DFT results

| crystal | case | functional | remark | CBM at 0.53 of Γ→K vs. vacuum (top surface) [eV] | proportion of the conduction-band-edge state localised in layer 1 from the bottom [%] | proportion of the conduction-band-edge state localised in layer 2 from the bottom [%] | proportion of the conduction-band-edge state localised in layer 3 from the bottom [%] | proportion of the conduction-band-edge state localised in layer 4 from the bottom [%] | proportion of the conduction-band-edge state localised in layer 5 from the bottom [%] |
|---|---|---|---|---|---|---|---|---|---|
| 5-layer WS2 slab with the stacking sequence AbA-BcB-AbA-CaC-AbA | registry given bottom first, anions in caps | rev-vdW-DF2 with spin-orbit coupling | not checked against measurements | -4.404 | 4 | 10 | 28 | 43 | 14 |